DFT results

Crystal	Symmetry	Case	Method	Remark	Result
the gas-phase ion-pair formation e⁻ + WO2Cl → WOCl⁺ + O⁻ + e⁻	-	-	B2GP-PLYP-D3(BJ)//ωB97X-D3(BJ)	not checked against measurements	0 K thermochemical threshold energy 14.33 eV
*Mo(NH₃)Br₄ → *Mo(HBr)(NH₂)Br₃ on β-Mo₂N(001) (Mo/N termination)	-	-	harmonic transition-state theory on r2SCAN+rVV10//rev-vdW-DF2	the same calculation in rev-vdW-DF2 missed its lab check on barriers; may include the slab's own magnetism	log10 of the forward rate coefficient in s⁻¹ at 200 °C -3.1; log10 of the forward rate coefficient in s⁻¹ at 300 °C -0.5; log10 of the forward rate coefficient in s⁻¹ at 400 °C 1.4; log10 of the reverse rate coefficient in s⁻¹ at 300 °C 10.1
cleavage of the Si–N bond of Si(OH)₂-NH in cyclic Si(OH)₂NH(SiH₂NH), a cluster model for silicon nitride, by aqueous HF₂⁻	-	plus 3 explicit H2O, etchant conc. 1 M, proceeding associatively	ωB97M-V/C-PCM//B3LYP-D4	this method missed its lab check; ωB97M-V's Si-N barriers are far below those from measured etch rates	Gibbs energy of activation at 25 °C taken as the largest increase from the reactants or any preceding minimum 50.3 kJ mol⁻¹; decadic logarithm of the Eyring–Polanyi rate per bond in s⁻¹ at 25 °C with etchant at 1 mol dm⁻³ 4.0
clean monoclinic HfO₂(1̄11) slab	-	surface Hf atom (bonded to H and 6 O; 1.3 Å below the adsorbate-free surface's top heavy atom) beside reacted SiH3(NiPr2) (split into C6H16NSi (on O) and H (on Hf)), coverage = 0.76/nm2	HSE06 ΔSCF on r2SCAN+rVV10 geometries	its lab check passed, but had no case like this; other products may be lower; less sure for a transition metal in a compound	ΔBE(Hf 4f7/2) vs. the substrate peak -0.28 eV
one Na atom on free-standing pristine monolayer 1T-PtS2	-	at the transition state for passing through	r2SCAN+rVV10	-	E_def of the sheet 5.65 eV
gas-phase reaction RhCl(CO)2 → Rh(CO)2 + Cl	-	-	ωB97M-V//PBE0-D3(BJ)	not checked against measurements	bond-breaking enthalpy at 298 K 359.8 kJ mol⁻¹; Gibbs free energy change of the reaction at 298 K and 1 bar 320 kJ mol⁻¹; Gibbs free energy change of the reaction at 500 K and 1 bar 291 kJ mol⁻¹; Gibbs free energy change of the reaction at 700 K and 1 bar 263 kJ mol⁻¹
surface reaction CH₃C(C)CH₂_ads → CH₃C(C)CH_ads + H_ads on single-crystal Rh(111)	-	-	r2SCAN+rVV10//rev-vdW-DF2	not checked against measurements; the slab's lower magnetic state isn't used	ΔE_rxn (species adsorbed separately) -0.12 eV
InP (F-43m) with Te on 3.7% of the P sites (7.3×10²⁰ cm⁻³)	-	periodic array of neutral dopants, at the undoped r2SCAN+rVV10 lattice, site symmetry -43m	DFT-r2SCAN	not checked against measurements	avg. NN bond length at the Te atom 2.830 Å; Te off-center displacement 0.00 Å; mean radius R_1 of the replaced atom's first coordination shell in the dopant-free host 2.549 Å
W	Im3̄m	exchange of a solute Ta atom with a neighboring W vacancy, jump vector (0.5, 0.5, 0.5) in fractional coordinates, jump length 2.74 Å	RPBE + a wind-force scattering model	the same calculation in r2SCAN missed its lab check; its sign is often wrong in transition metals	electron-wind parameter K = ρZ_wind for I ∥ jump vector, counted negative when the wind drives the atom along the electron flow 59 uOhm cm
amorphous InGaZnO₄ with a low mass density of 4.75 g cm⁻³	-	In atom (with a share of the trapped electrons; neighbours O at 2.04, 2.19, 2.32 and 2.40 Å; nearest metal In at 2.90 Å; 5.04 Å from the defect) at an O vacancy holding one H (charge -1; as H on metal; the missing O was bonded to 3 In; nearest metals In at 2.0 Å, In at 2.2 Å, In at 2.3 Å, Ga at 3.2 Å and Zn at 3.6 Å)	LAK ΔSCF on r2SCAN geometries	not checked against measurements; a learned potential made the glass; it may ionize in a larger cell; metals trap two of the electrons, and in HSE06 such forms are almost never as stable as charge +1; without the cell's charged background, about 0.2 eV higher per unit of positive charge	In 3d core-level shift (CLS) from the mean In binding energy in the pristine film -1.08 eV
α-quartz SiO₂	P3₂21	Ag interstitial (Agᵢ), charge 0, spin 1/2, about C2 symmetry, nucleus: O with 2 Si at 1.62 to 1.63 Å, 2.96 Å from the atom with the most spin, mean of 2 alike	r2SCAN on HSE06 geometries	this charge is never the stable one	¹⁷O quadrupole coupling constant -5.10 MHz; Voronoi spin population of the atom 0.013 electrons
bare Ru(0001)	-	C atom (in C8H10O2Ru; bonded to O and Ru, and to 3 Ru of the surface; one of 2 alike) of the adsorbed product of the step Ru(dmbd)(CO)3 → Ru(dmbd)(CO)2* + CO* (dmbd = 2,3-dimethylbutadiene), coverage 0.99 per nm²	PBEsol ΔSCF on r2SCAN+rVV10 geometries	its lab check passed, but had no case like this; the product may have lower forms	binding energy of the C 1s photoemission line (zero at the Fermi level, calibrated using one measured line) 285.38 eV
amorphous oxide of Ga and Zn in the atomic ratio 5:1	-	Ga atom (with a share of the trapped electrons; neighbours O at 1.90, 1.92 and 1.93 Å; nearest metal Ga at 2.45 Å; 1.87 Å from the defect) at an O vacancy (charge 0; the missing O was bonded to 3 Ga; nearest metals Ga at 1.5 Å, Ga at 1.9 Å, Ga at 2.5 Å, Ga at 3.1 Å and Ga at 3.5 Å)	DFT-r2SCAN	such values missed their lab check; a learned potential made the glass	C_Q (e²qQ/h) of ⁷¹Ga -27.7 MHz; EFG asymmetry parameter η 0.81
MFM capacitor at V = 0 (film: Pca21 Hf₀.₅Zr₀.₅O₂ (111), both electrodes: WN (0001) with W termination)	-	6 cation planes thick, ordered alloy, NiAs-type WN strained to fit the film, abrupt single-domain model, polarization counted from cubic fluorite, at the interface that the polarization points toward	r2SCAN+rVV10	not checked against measurements	2D density of Zr(film)···W(electrode) close contacts 17.7 per nm²; d_min(Zr_film–W_electrode) 3.07 Å; average length of interfacial contacts between Zr atoms of the film and W atoms of the electrode 3.45 Å
TiSi₂	Fddd	brittle cleavage parallel to the (011) crystallographic plane, C54 phase, b < a < c, cleaved at the 2.08 Å interlayer spacing, both surfaces terminated by Ti and Si	DFT-r2SCAN	-	areal density of broken bonds 44.8 per nm²; elastic stiffness C′_33 (x′_3 along the plane normal) 337 GPa
Ca-Zr co-doped wurtzite GaN with 4.17% Ca and 4.17% Zr on the cation sites	-	zero pressure, one Ga₄₄Ca₂Zr₂N₄₈ SQS	DFT-r2SCAN	not checked against measurements	c-axis longitudinal acoustic velocity with piezoelectric stiffening 7.67 km s⁻¹
surface reaction MoOBr₄(a) → MoOBr₃(a) + Br(a) on the Si termination of hexagonal MoSi₂(101̄1)	-	-	r2SCAN+rVV10//rev-vdW-DF2	the same calculation in rev-vdW-DF2 missed its lab check; the surface itself rearranges	activation barrier relative to the adsorbed reactant 0.17 eV; transition-state energy referenced to the vapour-phase reactant -3.87 eV
SiMe4 adsorbed on bare Si(100), with buckled dimers (p(2×2))	-	molecularly adsorbed at 0.85 per nm²	r2SCAN+rVV10	-	shortest adsorbate-surface H(ads)···Si(surf) contact (non-bonded) 2.71 Å; largest change in d(Si–C) from the free to the adsorbed molecule 0.013 Å
OH-terminated amorphous Al₂O₃ (7.2 OH nm⁻²)	-	surface O atom (bonded to H and Al, and to Mo of the adsorbate; 0.5 Å below the adsorbate-free surface's top heavy atom) beside intact adsorbed MoOCl4, coverage = 0.90/nm2	r2SCAN ΔSCF on r2SCAN+rVV10 geometries	its lab check passed, but had no case like this; one small patch, and a learned potential made the glass; the surface is metastable, as it has a lower form	O 1s XPS peak position on a binding-energy scale zeroed at the adsorbate-free surface's vacuum level and calibrated with one measured line 536.95 eV; ΔBE(O 1s) vs. the substrate peak 0.92 eV; initial-state contribution to the O 1s core-level shift relative to the substrate peak 0.65 eV; final-state (screening) contribution to the O 1s binding energy shift from the substrate line 0.27 eV
SiCl₂ adsorbed at the bare (110) facet of RuAl	-	molecularly adsorbed at 1.00 per nm²	rev-vdW-DF2	at best metastable, as a reacted form is lower in r2SCAN+rVV10	shortest Si_ads–Ru_surf bond distance 2.37 Å
the gas-phase reaction HfBr(NMe2)3 → Hf(NMe2)3 + Br	-	-	a collision-limit estimate on r2SCAN-D4//PBE0-D3(BJ)	not checked against measurements	upper limit of log10 k∞ (k∞ in s⁻¹) at 200 °C -35.6; upper limit of log10 k∞ (k∞ in s⁻¹) at 300 °C -26.4; upper limit of log10 k∞ (k∞ in s⁻¹) at 400 °C -19.9
amorphous oxide of In and Zn in the atomic ratio 1:2	-	O atom (of those within 4 Å) whose 1s level changes most at an O vacancy (charge +2)	r2SCAN ΔSCF	not checked against measurements; a learned potential made the glass; some sites aren't minima in HSE06; some sites include a lasting rearrangement of the glass	1σ width of the O 1s core-level shift (CLS) distribution for 8 sites 0.15 eV
titanium-doped tetragonal-phase Hf₀.₅Zr₀.₅O₂ (P42/nmc), doping level 12.5% of cation sites	-	epitaxially strained to the (001) plane of the polar phase at 0% biaxial strain, in its own lowest-energy orientation, single Hf₁₄Zr₁₄Ti₄O₆₄ SQS	DFT (LDA)	not checked against measurements; the tetragonal cell is distorted, and is tetragonal only on average	shortest pseudocubic lattice parameter 4.953 Å; median of the three pseudocubic lattice parameters 5.016 Å; largest of the three pseudocubic cell lengths 5.171 Å
HfO₂:Sc (6.25 cat%) in the monoclinic P21/c phase with compensating V_O on 1.56% of sites	-	epitaxially strained to the (001) plane of the polar phase at 0% biaxial strain, in its own lowest-energy orientation, single Hf₃₀Sc₂O₆₃ SQS	DFT-PBEsol	not checked against measurements	shortest pseudocubic lattice parameter 5.017 Å; median of the three pseudocubic lattice parameters 5.221 Å; largest of the three pseudocubic cell lengths 5.262 Å